First-principles data

Within r2SCAN+rVV10, triclinic C12H12Cl4CuN2 (P-1, no. 2) is found to have an elastic constant C11 of 21.0 GPa, an elastic constant C12 of 8.5 GPa, an elastic constant C13 of 12.4 GPa, an elastic constant C22 of 84.8 GPa, an elastic constant C23 of 27.0 GPa and an elastic constant C33 of 26.8 GPa.

trigonal LiBF4 (P3121, no. 152) was studied in DFT-r2SCAN, where its elastic constant C11 equals 16.7 GPa, its elastic constant C12 equals 6.1 GPa, its elastic constant C13 equals 7.2 GPa, its elastic constant C33 equals 28.2 GPa, its elastic constant C44 equals 7.3 GPa and its elastic constant C14 equals 1.4 GPa.

Within DFT-r2SCAN, hexagonal V4ZnGeC2 (P-6m2, no. 187) is found to have an elastic constant C11 of 328 GPa, an elastic constant C12 of 96.6 GPa, an elastic constant C13 of 121 GPa, an elastic constant C33 of 294 GPa and an elastic constant C44 of 124 GPa.

Within DFT-r2SCAN, orthorhombic TiVB3 (Cmcm, no. 63) is found to have an elastic constant C44 of 256 GPa, an elastic constant C55 of 282 GPa and an elastic constant C66 of 246 GPa.

Within DFT-r2SCAN, Cu3Ag2Au2 (C2/m) is found to have an elastic constant C11 of 192 GPa, an elastic constant C12 of 124 GPa, an elastic constant C13 of 105 GPa, an elastic constant C22 of 164 GPa, an elastic constant C23 of 131 GPa and an elastic constant C33 of 150 GPa.

monoclinic Y6As2TeS3 (C2/m, no. 12) was studied in DFT-r2SCAN, where its elastic constant C46 equals -11.7 GPa.

Within DFT-r2SCAN, monoclinic BaSc2O4 (C2/c, no. 15) is found to have an elastic constant C11 of 268 GPa, an elastic constant C12 of 91.5 GPa, an elastic constant C13 of 73.5 GPa, an elastic constant C22 of 207 GPa, an elastic constant C23 of 61.3 GPa and an elastic constant C33 of 244 GPa.

Within DFT-r2SCAN, monoclinic Sr2Mg(BO3)2 (C2/m, no. 12) is found to have an elastic constant C44 of 24.3 GPa, an elastic constant C55 of 42.5 GPa, an elastic constant C66 of 85.5 GPa, an elastic constant C15 of 17.6 GPa, an elastic constant C25 of 0.4 GPa and an elastic constant C35 of 2.2 GPa.